DFT results

r²SCAN run on Sr3YO4 (I4/mmm) finished: computed band gap = 0.00 eV
HSE run on SiF4 (I4/mmm) finished: computed band gap = 8.65 eV
r²SCAN run on BeSiB2As4 (I-4) finished: computed band gap = 1.07 eV
r²SCAN run on Mg7Mn3V3O13 (R3) finished: computed band gap = 1.34 eV